At the r²SCAN+rVV10 level, ScTeI7 in P63/mmc shows a magnetization M of 0.07 μ_B/atom.

At the r²SCAN level, Ti3Mn4Al in P4/mmm shows a shear modulus μ of 41 GPa and a Young's modulus E of 97 GPa.

At the r²SCAN level, orthorhombic ZrNiCu₂ in Cmcm shows a formation energy from the elements of -0.20 eV atom⁻¹.

At the r²SCAN+rVV10 level, orthorhombic Mg₅Se₃S₂ in Cmc2₁ shows a volume per atom of 24.6 Å3/atom.

At the r²SCAN level, hexagonal MgMn₂C in P6₃/mmc shows a magnetization M of 0.00 μ_B/atom.

At the r²SCAN level, monoclinic HfTa₂Sn₃ in C2/m shows a volume per atom of 21.0 Å3/atom.

At the r²SCAN+U level, monoclinic trivanadium pentoxide (V₃O₅) in Cc shows a shear modulus μ of 93 GPa and a Young's modulus E of 243 GPa.

At the r²SCAN+rVV10 level, monoclinic CuHfTaTe₅ in C2/m (spin polarization neglected) shows a volume per atom of 28.4 Å3/atom.

At the r²SCAN level, tetragonal CdGeBi₂ in I4̄2d shows a magnetization M of 0.00 μ_B/atom.

At the r²SCAN+U level, Fe2GaCrO6 in Cm shows an energy advantage of parallel spin alignment over the best alternative arrangement of -145 meV per magnetic atom.

According to GGA-PBEsol, orthorhombic Mg₂Pd₂H in Cmce has a shear modulus μ of 33 GPa and a Young's modulus E of 89 GPa.

According to r²SCAN+U, FeSiO4 in C2/c has a magnetization M of 0.67 μ_B/atom.